At the LDA level, CGe6Sn in P3m1, trigonal (+1.5% uniaxial strain along [0001]) shows a volume of 21.0 Å³ per atom.
At the GGA-PBEsol level, Mg6O3SSe2 in P1, triclinic shows a lowest optical phonon at the zone centre (negative if imaginary) of 60.49 cm⁻¹, a mean electronic relative permittivity of 4.520 and a long-wavelength refractive index (mean over directions) of 2.126.
At the HSE level, N2SeZr2 in P63/mmc, hexagonal (-1% biaxial strain in the (0001) plane) shows a theoretical smallest direct gap of 2.559 eV, an energy relative to the unstrained cell of 3.332 meV/atom and a mean in-plane stress, positive in tension of -3.587 GPa.
At the OFR2 level, WPt5 in P-62m (at 1.5 GPa) shows a density of states within about 0.2 eV of the Fermi level of 1.071 states/eV per atom.
According to r²SCAN, AlCoIrZr in F-43m, cubic has a formation energy of -0.82 eV per atom.
At the r²SCAN level, AlBa2InO5 in Imma, orthorhombic shows a theoretical smallest direct gap of 2.442 eV.
According to HSE, AgGaHg2Te4 in I-42m, tetragonal has a formation energy of -0.34 eV per atom.
At the GGA-PBEsol level, CdNi6Ta in P4/mmm, tetragonal (on the lattice of TaNi6In) shows a resistivity at 300 K of 17.8 μΩ cm.
At the HSE level, Al3GaSnSb2Te in Cm shows a theoretical band gap of 1.31 eV.
According to PET-MAD-S 1.6 (machine-learned potential), Pt4Sn in I4/m (remark: without LO-TO splitting) has a highest zone-center phonon frequency of 154 cm⁻¹.
According to GGA-PBEsol, Cu2O5Sc2Sr3Te2 in I4/mmm, tetragonal (remark: without LO-TO splitting) has a highest zone-center phonon frequency of 743 cm⁻¹.
At the LDA (VWN) level, Mg2NiPd in Fm-3m, cubic (on the lattice of Mg2NiCu) shows a net magnetic moment of 0.00 μB per atom.
At the LDA level, AlMoTi2 in P42/mmc, tetragonal shows a volume of 15.1 Å³ per atom.
According to LDA, Cd2HgSSe3Zn in Pmm2, orthorhombic (+1.2% biaxial strain in the (001) plane) has a volume of 25.3 Å³ per atom.
At the mBJ level, RbRhSe2 in R-3m, rhombohedral shows a mean electron effective mass of 0.43 electron masses.
According to optPBE-vdW, CuAu-ordered GaAlAs2 in P-4m2 has a volume of 23.9 Å³ per atom.
According to r2SCAN-L, CaV2Ga4 in I4/mmm has a density of states within about 0.2 eV of the Fermi level of 0.646 states/eV per atom.
At the WC level, trigonal AgC2N3 in P3121 (+2.25% shear strain between [0001] and [11-20]) shows a theoretical band gap of 3.18 eV.
According to LDA, I6SnSr2 in C2/m, monoclinic has a mean electron effective mass of 0.67 electron masses.
At the GGA-PBEsol level, BiOS in I4/mmm, tetragonal shows a formation energy of -0.86 eV per atom.
According to GGA-PBEsol, Cl6Cs2GaLi in P-3m1, trigonal has an elastic Debye temperature of 160.2 K.
According to PET-OMat-S (machine-learned potential), In2AlSb3 in C2221 has a formation energy of -0.12 eV per atom.
At the PET-MAD-S 1.6 (machine-learned potential) level, MgAg2Al2 in C2/m shows a bulk modulus of 80 GPa.
At the LDA level, AgNi4Zr in F-43m, cubic (+2.4% biaxial strain in the (001) plane) shows a volume of 12.7 Å³ per atom.